First-principles data

crystal & space group & case & functional & result \\
\hline
ScInF6 & R-3 & - & DFT (r2SCAN) & volumetric mass density 3.73 g/cm3; cohesive energy per atom 4.99 eV/atom \\
LuBi(BO3)2 & Pc & - & DFT (PBEsol) & formation energy per atom -2.50 eV/atom \\
LaNiReO6 & P2_1/m & - & r2SCAN+U & maximum on-site magnetic moment 1.69 μ_B; saturation magnetization 0.00 T; FM stabilisation energy against the most favourable competing order -4 meV per magnetic atom \\
BaThAt6 & R-3 & temperature: 200 & DFT (r2SCAN) & κL along c at 200 K (r2SCAN-BTE) 0.23 W/m·K \\
La2MgGeO6 & R-3 & - & DFT (PBE) & formation energy per atom -2.81 eV/atom \\
CrS & Fm-3m & - & r2SCAN+rVV10 & calculated band-gap energy 0.00 eV \\
BaTaNbO6 & P-6c2 & - & DFT (r2SCAN) & volumetric mass density 5.99 g/cm3; energy relative to competing phases 15 meV/atom; cohesive energy per atom 6.91 eV/atom \\
GdPt & I4_1/amd & - & DFT (r2SCAN) & modulus of rigidity (G) 26 GPa; Young's modulus E 73 GPa \\